Calculated properties

clean Ru(0001) surface, reaction AlMe2(OiPr) → AlMe(OiPr)* + Me* (AlMe2(OiPr) = isopropoxodimethylaluminium) at a full inhibitor layer of acetylacetone (enol) (bound by Hacac → C5H7O2* + ½ H2; 2.5 per nm²), 1.57 nm² cell by r2SCAN+rVV10 (remark: not checked against measurements; the inhibitors move aside, over an unknown barrier) -> E_TS relative to the separated reactants -0.41 eV, transition-state energy relative to the adsorbed state 1.10 eV, ΔE_r for forming the adsorbed products from the non-interacting reactants -0.93 eV
rhombohedral MoS2, interstitial Na atom by r2SCAN+rVV10 with HSE06 band edges + a hydrogenic model with r2SCAN's band mass (remark: a lower state may be missing) -> (+/0) thermodynamic transition level above the valence band edge 1.35 eV, donor ionization energy (+/0) 0.08 eV
step Al(N(CH3)3)* → Al* + N(CH3)3* on the (110) face of CoAl, Al/Co-terminated by harmonic transition-state theory on r2SCAN+rVV10//rev-vdW-DF2 (remark: the same calculation in rev-vdW-DF2 missed its lab check on barriers; the slab's lower magnetic state isn't used) -> decadic logarithm of the forward rate coefficient in s⁻¹ at 200 °C 0.0, decadic logarithm of the forward rate coefficient in s⁻¹ at 300 °C 2.4, decadic logarithm of the forward rate coefficient in s⁻¹ at 400 °C 4.0, log10 of the reverse rate coefficient in s⁻¹ per surface site at 300 °C, for unit coverages of the reacting species 9.3
β-ZrF4(100) plus one ZrF4 formula unit, ligand transfer F* + Al(CH3)3 → CH3* + AlF(CH3)2, which hands CH3 to the added Zr atom (originally bonded to 6 F), 1.54 nm² cell by r2SCAN+rVV10 (remark: the product has a lower form) -> zero-point correction to ΔE_r, non-interacting reactants to non-interacting products 0.00 eV
Si, Li on a lattice site, charge -1, 2 unpaired electrons by HSE06 (partly with r2SCAN force constants) + T-matrix (remark: not checked against measurements; leaves out scattering by the defect's spin or reorientation; rough, as its electronic state depends on the k-points; rough, as an atom is too loosely held to be harmonic) -> phonon frequency at the scattering resonance 0.94 THz
a-SiO2 (4.1 OH/nm²), reaction [C11H19O2]* + Ru(tmm)(CO)3 → [C11H19O2]Ru(tmm)(CO)2* + CO (Ru(tmm)(CO)3 = tricarbonyl(trimethylenemethane)ruthenium) at a full inhibitor layer of 2,2,6,6-tetramethyl-3,5-heptanedione (enol) (bound by Hthd + OH* → C11H19O2* + H2O; 1.4 per nm²), 1.45 nm² cell by HSE06-D3(BJ)//r2SCAN+rVV10 (remark: not checked against measurements; one patch of a glass that a learned potential made; the reference layer relaxed to a lower form; the slab has a lower form) -> ΔE_r for forming the adsorbed products from the non-interacting reactants 1.45 eV, E(separated products) − E(separated reactants) 1.46 eV
gas-phase dissociation Ta(NtBu)Br3⁻ → Ta(NtBu)Br2⁻ + Br by ωB97M-V//ωB97X-D3(BJ) (remark: not checked against measurements; a ground state's spin is unsure; spin-contaminated) -> 0 K dissociation energy 4.06 eV
Si2N2O (Cmc21), Al on Si's site next to interstitial H, charge +1, spin 1/2, about C1 symmetry, nucleus: Si with 1 O at 1.61 Å and 3 N at 1.70 to 1.77 Å, 1.77 Å from the atom with the most spin by HSE06 hybrid DFT -> Voronoi atomic spin population ρ -0.004 electrons, s-orbital spin population in the atom's PAW sphere -0.003 electrons, p-orbital spin population in the atom's PAW sphere -0.008 electrons, integrated d spin density inside the atomic PAW sphere 0.002 electrons
NH3 adsorbed on an amorphous Si3N4 surface carrying 4.3 F and 4.3 NH per nm², coverage 0.86 per nm², intact by HSE06-D3//r2SCAN+rVV10 (remark: not checked against measurements; one small patch, and a learned potential made the glass; the surface is metastable, as it has a lower form) -> binding energy to the surface (negative if bound) -0.79 eV
Al(111)/w-ZnO(0001)/Al(111) capacitor in short circuit, 8 cation planes thick, fcc Al strained to fit the film, single domain by r2SCAN+rVV10 (remark: not checked against measurements; an electrode reconstructed; an interface reacted; sensitive to the k-mesh; carriers spilled into the film in r2SCAN+rVV10, so barriers and fields reflect a pinned band edge, not the interface) -> out-of-plane electric field in the film (negative when opposite to the polarization) 0.7 MV/cm
a-Al2O3 (7.2 OH/nm²), reaction O-H* + AlMe3 → O-AlMe2* + CH4 (AlMe3 = trimethylaluminium) at a full inhibitor layer of bis(dimethylamino)dimethylsilane (bound by SiMe2(NMe2)2 + H* → SiC4H12N* + C2H7N; 1.8 per nm²), 1.11 nm² cell, gas at 10 Pa by transition-state theory on HSE06-D3(BJ)//r2SCAN+rVV10 (remark: not checked against measurements; one patch of a glass that a learned potential made; the slab has a lower form; with estimated vibrations) -> base-10 logarithm of the per-site net rate in s⁻¹ at 150 °C, assuming no competing reactions -0.3, base-10 logarithm of the per-site net rate in s⁻¹ at 250 °C, assuming no competing reactions 2.2, base-10 logarithm of the per-site net rate in s⁻¹ at 350 °C, assuming no competing reactions 2.0
amorphous oxide with a metal composition of In:Ga:Zn = 3:1:2, O atom (bonded to 2 In and 1 Zn; to 3 In and 1 Zn without the defect; 3.31 Å from the defect) at an O vacancy holding two H (charge +2; as one H on metal and a hydroxyl; the missing O was bonded to 1 In, 1 Ga and 2 Zn; nearest metals Zn at 1.7 Å, Ga at 2.0 Å, Zn at 2.1 Å, In at 3.0 Å and Ga at 3.4 Å) by HSE06 on r2SCAN geometries (remark: such values missed their lab check; a learned potential made the glass; includes a lasting rearrangement of the glass) -> ¹⁷O QCC (C_Q) 4.32 MHz
BBr2 + SiH3Br abstraction channel of the gas-phase BBr3 + SiH3 reaction by transition-state theory with Eckart tunneling on PBE0-D3(BJ)//ωB97X-D3(BJ) -> log₁₀[k_∞(100 °C)/(cm³ molec⁻¹ s⁻¹)] -16.1, log₁₀[k_∞(200 °C)/(cm³ molec⁻¹ s⁻¹)] -15.6, log₁₀[k_∞(300 °C)/(cm³ molec⁻¹ s⁻¹)] -15.2, log₁₀[k_∞(400 °C)/(cm³ molec⁻¹ s⁻¹)] -14.9
a free-standing (010) film of 6 cation layers cut from polar orthorhombic (Pca21) Hf0.5Zr0.5O2, polar axis c, Hf and Zr in alternate planes, at +1.5% biaxial strain, bare by r2SCAN+rVV10 (remark: not checked against measurements; it may have no barrier to the lower form; only metastable) -> interlayer spacing between cation layers 1 and 2 (numbered from the surface, averaged over both faces) 2.222 angstrom, interlayer spacing between cation layers 2 and 3 (numbered from the surface, averaged over both faces) 2.679 angstrom, interlayer spacing between cation layers 3 and 4 (numbered from the surface, averaged over both faces) 2.292 angstrom
dissociative attachment of a free electron to SiF2Cl (gas phase, products SiF2⁻ and Cl) by r2SCAN-D4//ωB97X-D3(BJ) (remark: not checked against measurements) -> thermochemical reaction threshold ΔE(0 K) 2.49 eV
near-interface oxygen vacancy in a-Al2O3/a-InGa3Zn2O8, 4.9 Å into the amorphous InGa3Zn2O8 from interface 1, at a site bonded to 1 Ga + 1 In + 1 Zn by HSE06 hybrid DFT (remark: one site in one model) -> total spin magnetic moment (q = +2) 0.00 μB, shortest Zn-In internuclear distance across the vacancy with the defect in charge state +2 3.44 angstrom
pair of neutral K and Hf atoms in vacuum, lowest electronic state found, classical scattering by the repulsive part of the potential, by centre-of-mass energy by scalar-relativistic r2SCAN (remark: not checked against measurements) -> momentum-transfer cross section at 100 eV 4.34 Å², momentum-transfer cross section at 300 eV 2.62 Å², momentum-transfer cross section at 1000 eV 1.40 Å², momentum-transfer cross section at 3000 eV 0.729 Å²
monoclinic HfO2 (P21/c), Mo migration by the interstitial mechanism, path: the lowest for long-range travel along one line, charge +2 by GGA-PBEsol (remark: not checked against measurements) -> migration energy 2.62 eV
clean AlN(0001)-2×2 with Al adatoms, reaction GeH4(g) → GeH3* + H* (dissociative adsorption; GeH3 goes to the Al rest atom and H to the Al adatom) at an adatom and the nearest rest atom (bare Al and bare Al), 1.00 nm² cell by transition-state theory on RPBE//r2SCAN+rVV10 (remark: r2SCAN+rVV10 missed its lab check on barriers; one fragment hasn't reached its own site) -> log10 of the gas-surface reaction rate in s⁻¹ per free site at a reactant gas pressure of 1 Torr and 1100 °C 2.1, log10 of the gas-surface reaction rate in s⁻¹ per free site at a reactant gas pressure of 1 Torr and 1350 °C 2.3, log10 of the gas-surface reaction rate in s⁻¹ per free site at a reactant gas pressure of 1 Torr and 1600 °C 2.5
Σ53 (6-41)[11-2] symmetric tilt grain boundary in bcc W by GGA-PBEsol (remark: not checked against measurements) -> work of separation 5.08 J/m2
La substituting for Al in amorphous Al2O3 sandwiched between Mo(110) electrodes, 2.7 Å from the electrode's outer plane at interface 1, at a site bonded to 4 O, 8.9×10¹³ per cm² by LAK (remark: one site in one model) -> Bader electrons gained by the electrode from the defect -0.17, Bader charge of the La atom 2.04 e
a vacancy of O at the 180° domain wall on (010) in polar orthorhombic (Pca21) Hf0.5Zr0.5O2, with the tetragonal pattern reversed and the polar layers in register, which is locally Pbca, cations ordered in planes that alternate along c, charge +1, defect at (0.25, 0.75, 0.25) of the non-polar parent's cell, 3-fold O site, one defect per 53 Å² of wall, wall moving with oxygen crossing the cation plane by HSE06 on r2SCAN+rVV10 geometries (remark: not checked against measurements) -> DW migration barrier, defect-free, same wall area 0.849 eV
polar o-Hf0.5Zr0.5O2 with 6.25% of the cations replaced by Ga and 1.56% of the O sites left vacant as compensation, (111) film at -1% biaxial strain, one quasi-random Hf15Zr15Ga2O63 cell, uniform polarization reversal with the polar and spacer layers swapping roles by r2SCAN+rVV10 (remark: not checked against measurements) -> ferroelectric switching energy barrier 34.7 meV per formula unit, total energy change on polarization reversal with the dopant configuration frozen 18.0 meV per formula unit, spontaneous polarization P_s (half the switched charge along c) 44.1 μC/cm², spontaneous polarisation normal to the film surface, P_s,⊥ 26.1 μC/cm²
W_i in amorphous Ta75Si25, relaxed from the largest voids, mean over sites by RPBE on r2SCAN geometries (remark: the same calculation in r2SCAN missed its lab check; a learned potential made the glass; single hops understate the barrier to diffusion) -> E_m of the easiest single hop 1.35 eV, transition-state solution energy for the easiest hop, relative to bulk tungsten 2.73 eV
AlSb, interstitial W atom by r2SCAN+rVV10 (remark: the spin is unsure; a lower state may be missing) -> μ_W in the PAW sphere at defect charge state q = -1 0.24 μB
gas-phase dissociative electron attachment e⁻ + GaMe2(OH2) → GaMe(OH2) + CH3⁻ by r2SCAN-D4//ωB97X-D3(BJ) (remark: not checked against measurements) -> thermochemical reaction threshold ΔE(0 K) 1.65 eV
amorphous oxide with a metal composition of In:Ga:Zn = 5:1:6, In atom (bonded to 5 O; 3.25 Å from the defect) at an O vacancy holding two H (charge +2; as one H on metal and a hydroxyl; the missing O was bonded to 1 In, 1 Ga and 1 Zn; nearest metals Zn at 1.7 Å, Ga at 2.0 Å, In at 2.8 Å, Zn at 3.3 Å and Zn at 3.3 Å) by LAK on r2SCAN geometries (remark: such values missed their lab check, which had only other elements; a learned potential made the glass) -> ¹¹⁵In NQCC (C_Q) 218 MHz
SiH2I2* on Si-terminated TiSi2(021) (C49 phase, cell with a < c < b) by r2SCAN+rVV10//rev-vdW-DF2 (remark: the same calculation in rev-vdW-DF2 missed its lab check on binding energies) -> free energy of adsorption with harmonic vibrational contributions at 200 °C and 10 Pa 0.80 eV, free energy of adsorption with harmonic vibrational contributions at 300 °C and 10 Pa 1.06 eV, free energy of adsorption with harmonic vibrational contributions at 400 °C and 10 Pa 1.31 eV
aqueous [Sn(SO4)(H2O)3] complex, distorted seesaw, singlet, ligand bound by 1 sulfuryl O; ligand, in any protonation state: sulfate by B3LYP-D4/C-PCM with no outer waters -> highest vibrational wavenumber in the harmonic approximation 3818 cm-1
a-InGaZnO4 (6.9 OH/nm²), O atom (in HMoO3; bonded to Mo, and to Ga of the surface) of the adsorbed product of the step O-MoO2Cl* + H2O → O-MoO2(OH)* + HCl (earlier: MoO2Cl2 binds at O-H and loses Cl as HCl), coverage 0.86 per nm² by r2SCAN+rVV10 (remark: one small patch, and a learned potential made the glass; the surface is metastable, as it has a lower form; the product may have lower forms) -> interatomic distance between bonded O and Mo atoms 1.73 angstrom, O(adsorbate)-Ga(surface) bond distance 2.19 angstrom, vertical distance above the highest heavy atom of the adsorbate-free surface -1.6 angstrom
an isolated pair of neutral Kr and Rb atoms, lowest electronic state found, head-on collision, by centre-of-mass energy by scalar-relativistic LDA (remark: not checked against measurements) -> distance of closest approach r_0 at E = 1000 eV 0.626 angstrom, distance of closest approach r_0 at E = 3000 eV 0.4421 angstrom
ion-pair process e⁻ + SiCl3(NSi2H6)(g) → SiCl3⁻(g) + NSi2H6⁺(g, rearranged) + e⁻ by CCSD(T)//ωB97X-D3(BJ) (remark: not checked against measurements) -> thermochemical reaction threshold ΔE(0 K) 7.90 eV